Calculated properties

An ordered monolayer of the sulfonic acid C6H6O3S (R-SO3H → RSO3* + ½ H2, R = phenyl) on bare Cu(111) surface was studied in r²SCAN+rVV10 on rev-vdW-DF2 geometries (remark: this kind of calculation missed its lab check), where its grafting density σ with minimum energy per molecule (σ = 3.64, 4.55 or 5.21) equals 4.55 molecules/nm².
Within optB88-vdW on rev-vdW-DF2 geometries, an ordered monolayer of the carboxylic acid C3H6O2 (R-COOH → RCOO* + ½ H2, R = ethyl) on bare Mo(110) surface (remark: this kind of calculation missed its lab check; at one density or more, a carboxylate has bent over, and binds through its carbon too) is found to have a grafting density σ with minimum energy per molecule (σ = 3.58, 4.09 or 4.77) of 3.58 molecules/nm².